Calculated properties

* a-SiO2 (4.1 OH/nm²), Si atom (in H8NSi3; bonded to 2 H and N, and to O of the surface) of the adsorbed product of the step O-H* + SiH3(NSi2H6) → O-SiH2(NSi2H6)* + H2, adsorbed at a surface density of 0.69 × 10¹⁴ per cm²: PBEsol ΔSCF on r2SCAN+rVV10 geometries (remark: not checked against measurements; one small patch, and a learned potential made the glass; the surface is metastable, as it has a lower form; the product may have lower forms) shift in Si 2p3/2 binding energy from that of Si bonded to 3 H and N in SiH3(NSi2H6) vapor 0.24 eV
* bare Mo(110), Si atom (bonded to 2 N and 2 C) of intact adsorbed SiMe2(NMe2)2, coverage 0.89 per nm²: RPBE ΔSCF on r2SCAN+rVV10 geometries (remark: not checked against measurements; at best metastable, as a reacted form is lower; the hole is probably overscreened in this small cell) core-level Si 2p3/2 binding-energy shift (relative to Si bonded to 2 N and 2 C in gaseous SiMe2(NMe2)2, after adding the adsorbate-free surface's work function) 0.64 eV
* hydroxylated (001) surface of anatase TiO2 with 4.7 terminal OH groups per nm², Si atom (bonded to N and 3 C) of intact adsorbed SiMe3(NMe2), adsorbed at a surface density of 0.78 × 10¹⁴ per cm²: r2SCAN ΔSCF on r2SCAN+rVV10 geometries (remark: not checked against measurements; the real surface's full reconstruction is left out; at best metastable, as a reacted form is lower) Si 2p3/2 CLS (reference: Si bonded to N and 3 C in SiMe3(NMe2) vapor) 0.06 eV, initial-state part of the Si 2p3/2 shift (relative to Si bonded to N and 3 C in gaseous SiMe3(NMe2)) 1.18 eV, final-state (screening) part of the Si 2p3/2 shift (relative to Si bonded to N and 3 C in gaseous SiMe3(NMe2)) -1.12 eV
* bare TiSi2 (001) substrate (C54 phase), Si atom (in SiH3; bonded to 3 H, and to 2 Si and 2 Ti of the surface) of reacted Si2H6 (split into 2 × SiH3 (on Si and Ti)), adsorbed at a surface density of 0.64 × 10¹⁴ per cm²: RPBE ΔSCF on r2SCAN+rVV10 geometries (remark: not checked against measurements; the thin slab distorts; the surface is metastable, as it has a lower form; other products may be lower) binding-energy shift ΔE_B of the Si 2p3/2 level from that of Si bound to 3 H and one Si in gaseous Si2H6 after addition of the adsorbate-free surface's work function φ -2.74 eV
* clean m-HfO2(-111), Si atom (in C4H12NSi; bonded to N and 2 C, and to O of the surface) of reacted SiMe2(NMe2)2 (split into C4H12NSi (on Hf and O) and C2H6N (on Hf)), adsorbed at a surface density of 0.76 × 10¹⁴ per cm²: HSE06 ΔSCF on r2SCAN+rVV10 geometries (remark: not checked against measurements; other products may be lower) change in Si 2p3/2 binding energy from that of Si bonded to 2 N and 2 C in bis(dimethylamino)dimethylsilane (BDMADMS) vapour 0.85 eV
* bare monoclinic ZrO2(-111), Si atom (in Cl3Si; bonded to 3 Cl, and to O of the surface) of reacted SiCl4 (split into Cl3Si (on O and Zr) and Cl (on Zr)), coverage 0.75 per nm²: r2SCAN ΔSCF on r2SCAN+rVV10 geometries (remark: not checked against measurements; other products may be lower) Si 2p3/2 binding energy shift relative to Si bonded to 4 Cl in gas-phase SiCl4 -1.41 eV, ΔBE_initial(Si 2p3/2) vs. Si bonded to 4 Cl in SiCl4(g) -0.32 eV, final-state term of ΔBE(Si 2p3/2) vs. gas-phase SiCl4 (reference Si bonded to 4 Cl) -1.09 eV
* uncovered (0001) face of ruthenium, Si atom (in C5H16NSi2; bonded to N and 3 C) of reacted SiMe3(NHSiMe3) (split into C5H16NSi2 (on Ru) and CH3 (on Ru)), adsorbed at a surface density of 0.99 × 10¹⁴ per cm²: RPBE ΔSCF on r2SCAN+rVV10 geometries (remark: not checked against measurements; other products may be lower) core-level Si 2p3/2 binding-energy shift (relative to Si bonded to N and 3 C in gaseous SiMe3(NHSiMe3), after adding the adsorbate-free surface's work function) -0.13 eV
* adsorbate-free Si(100) with buckled Si-Si dimers in a p(2×2) arrangement, Si atom (in SiH3; bonded to 3 H, and to Si of the surface) of reacted SiH4 (split into SiH3 (on Si) and H (on Si)), adsorbed at a surface density of 0.85 × 10¹⁴ per cm²: r2SCAN ΔSCF on r2SCAN+rVV10 geometries (remark: not checked against measurements; other products may be lower) Si 2p3/2 binding energy shift relative to Si bonded to 4 H in gas-phase SiH4 -1.84 eV, ΔBE_initial(Si 2p3/2) vs. Si bonded to 4 H in SiH4(g) 0.67 eV, final-state term of ΔBE(Si 2p3/2) vs. gas-phase SiH4 (reference Si bonded to 4 H) -2.51 eV
* bare NiAl(110), Si atom (bonded to 4 F, and to Ni of the surface) of intact adsorbed SiF4, coverage 1.08 per nm²: PBEsol ΔSCF on r2SCAN+rVV10 geometries (remark: not checked against measurements; partly dissociated, with a bond stretched by over 18%) Si 2p3/2 CLS relative to Si coordinated to 4 F in an isolated SiF4 molecule, with the pre-adsorption surface work function added -4.80 eV
* bare NiSi(010), in the setting Pnma, whose b is the shortest axis, Si atom (in C2H6ClSi; bonded to 2 C and Cl, and to Si of the surface) of reacted SiMe2Cl2 (split into C2H6ClSi (on Ni and Si) and Cl (on Si)), coverage 0.89 per nm²: r2SCAN ΔSCF on r2SCAN+rVV10 geometries (remark: not checked against measurements; the thin slab distorts; the surface is metastable, as it has a lower form; other products may be lower) core-level Si 2p3/2 binding-energy shift (relative to Si bonded to 2 C and 2 Cl in gaseous SiMe2Cl2, after adding the adsorbate-free surface's work function) -2.73 eV, initial-state part of the Si 2p3/2 shift (relative to Si bonded to 2 C and 2 Cl in gaseous SiMe2Cl2, after adding the adsorbate-free surface's work function) -0.30 eV, final-state (screening) part of the Si 2p3/2 shift (relative to Si bonded to 2 C and 2 Cl in gaseous SiMe2Cl2, after adding the adsorbate-free surface's work function) -2.43 eV
* a-Al2O3 (7.2 OH/nm²), Si atom (bonded to 3 H and N) of intact adsorbed SiH3(NEt2), adsorbed at a surface density of 0.90 × 10¹⁴ per cm²: PBEsol ΔSCF on r2SCAN+rVV10 geometries (remark: not checked against measurements; one small patch, and a learned potential made the glass; the surface is metastable, as it has a lower form) core-level Si 2p3/2 binding-energy shift (relative to Si bonded to 3 H and N in gaseous SiH3(NEt2)) 0.13 eV
* clean amorphous InGaZnO4, Si atom (in Cl3Si; bonded to 3 Cl, and to O of the surface) of reacted SiCl4 (split into Cl3Si (on O and Zn) and Cl (on Ga)), adsorbed at a surface density of 0.86 × 10¹⁴ per cm²: HSE06 ΔSCF on r2SCAN+rVV10 geometries (remark: not checked against measurements; one small patch, and a learned potential made the glass; other products may be lower) Si 2p3/2 binding energy shift relative to Si bonded to 4 Cl in gas-phase SiCl4 -0.97 eV
* bare CoSi2(111), ending in a Si-Co-Si trilayer, Si atom (bonded to O and 3 C) of intact adsorbed SiMe3(OH), coverage 0.91 per nm²: r2SCAN ΔSCF on r2SCAN+rVV10 geometries (remark: not checked against measurements; the hole is probably overscreened in this small cell) core-level Si 2p3/2 binding-energy shift (relative to Si bonded to O and 3 C in gaseous SiMe3(OH), after adding the adsorbate-free surface's work function) 0.50 eV, final-state (screening) part of the Si 2p3/2 shift (relative to Si bonded to O and 3 C in gaseous SiMe3(OH), after adding the adsorbate-free surface's work function) -1.73 eV
* (0001) face of beta-Si3N4 bearing 6.0 NH2 and 6.0 NH species per square nanometre, Si atom (in ClHSi; bonded to H and Cl, and to 2 N of the surface) of the adsorbed product of the step N-H* + N-SiHCl2* → (N)2SiHCl* + HCl (earlier: SiHCl3 binds at N-H and loses Cl as HCl), adsorbed at a surface density of 0.67 × 10¹⁴ per cm²: PBEsol ΔSCF on r2SCAN+rVV10 geometries (remark: not checked against measurements; the product may have lower forms) ΔBE(Si 2p3/2) vs. Si bonded to H and 3 Cl in SiHCl3(g) -4.06 eV
* adsorbate-free Ge(100) with buckled Ge-Ge dimers in a p(2×2) arrangement, Si atom (in H2ISi; bonded to 2 H and I, and to Ge of the surface) of reacted SiH2I2 (split into H2ISi (on Ge) and I (on Ge)), adsorbed at a surface density of 0.78 × 10¹⁴ per cm²: PBEsol ΔSCF on r2SCAN+rVV10 geometries (remark: not checked against measurements; other products may be lower; less sure, as electrons probably drifted into a level that the hole pulls down) Si 2p3/2 binding energy minus that of Si coordinated by 2 H and 2 I in gas-phase SiH2I2 -2.46 eV
* Ir(111)-(2×2) with 0.25 ML of O in fcc sites, Si atom (in Cl3Si; bonded to 3 Cl, and to O of the surface) of reacted Si2Cl6 (split into Cl2Si (on Ir and O), Cl3OSi (with O from the slab, on Ir) and Cl (on Ir)), adsorbed at a surface density of 0.98 × 10¹⁴ per cm²: RPBE ΔSCF on r2SCAN+rVV10 geometries (remark: not checked against measurements; other products may be lower) binding-energy shift ΔE_B of the Si 2p3/2 level from that of Si bound to 3 Cl and one Si in gaseous Si2Cl6 after addition of the adsorbate-free surface's work function φ -0.58 eV
* bare (10-10) face of AlN, Si atom (bonded to 4 F) of intact adsorbed SiF4, adsorbed at a surface density of 1.08 × 10¹⁴ per cm²: PBEsol ΔSCF on r2SCAN+rVV10 geometries (remark: not checked against measurements; at best metastable, as a reacted form is lower; less sure, as electrons probably drifted into a level that the hole pulls down) Si 2p3/2 binding energy shift relative to Si bonded to 4 F in gas-phase SiF4 -0.43 eV
* uncovered (110) face of tungsten, Si atom (bonded to O and 3 C) of intact adsorbed SiMe3(OMe), adsorbed at a surface density of 0.88 × 10¹⁴ per cm²: RPBE ΔSCF on r2SCAN+rVV10 geometries (remark: not checked against measurements; the hole is probably overscreened in this small cell) core-level Si 2p3/2 binding-energy shift (relative to Si bonded to O and 3 C in gaseous SiMe3(OMe), after adding the adsorbate-free surface's work function) 0.06 eV
* hydroxylated (111)-oriented slab of bixbyite In2O3 with 3.4 bridged OH groups per nm², Si atom (in C3H9Si; bonded to 3 C, and to O of the surface) of the adsorbed product of the step O-H* + SiMe3(NMe2) → O-SiMe3* + HNMe2, adsorbed at a surface density of 0.56 × 10¹⁴ per cm²: r2SCAN ΔSCF on r2SCAN+rVV10 geometries (remark: not checked against measurements; the product may have lower forms) Si 2p3/2 CLS (reference: Si bonded to N and 3 C in SiMe3(NMe2) vapor) -0.98 eV, initial-state part of the Si 2p3/2 shift (relative to Si bonded to N and 3 C in gaseous SiMe3(NMe2)) -0.05 eV, final-state (screening) part of the Si 2p3/2 shift (relative to Si bonded to N and 3 C in gaseous SiMe3(NMe2)) -0.93 eV